Computed values

1. IrSbS (#29): r2SCAN+rVV10 bulk modulus B_0 160 GPa
2. Zr₂Zn₃Al (#166): r2SCAN bulk modulus B_0 115 GPa
3. ScZrNi₂Sn₂ (#160): r2SCAN+rVV10 bulk modulus B_0 120 GPa
4. NbNi2B2 (Pmmn): r2SCAN bulk modulus B_0 238 GPa
5. Ba₂₄CuSn₇O₄₀ (#82): r2SCAN bulk modulus B_0 48 GPa
6. SnSbSe2Cl (Pnma): r2SCAN+rVV10 bulk modulus B_0 18 GPa
7. Ag₂SiS₃ (#36): r2SCAN bulk modulus B_0 57 GPa
8. Sr₂ScSbO₆ (#14): r2SCAN bulk modulus B_0 159 GPa
9. double perovskite Sr₂MgUO₆: r2SCAN+rVV10 bulk modulus B_0 125 GPa
10. Ho2Pd2Pb (Cmmm): r2SCAN bulk modulus B_0 84 GPa
11. Sr₃CuAu₂ (#62): r2SCAN+rVV10 bulk modulus B_0 39 GPa
12. RhSn8Ge15O48 (P1): r2SCAN bulk modulus B_0 71 GPa